Q: What does DFT-HSE06 give for F on C's site next to a vacancy of C in 4H-SiC [P63mc] (4H polytype, charge 0, spin 1/2, on the quasi-cubic site of C and the quasi-cubic site of C, about C1 symmetry, nucleus: C with 4 Si at 1.86 to 1.89 Å, 1.86 Å from the atom with the most spin)?
A: The isotropic ¹³C hyperfine coupling a is 4.04 MHz, the axial ¹³C hyperfine coupling b (A∥ = a + 2b) is 3.19 MHz, the net spin on the atom (in its Voronoi cell) is 0.034 electrons, the net s spin on the atom (in its PAW sphere) is 0.001 electrons and the net p spin on the atom (in its PAW sphere) is 0.009 electrons.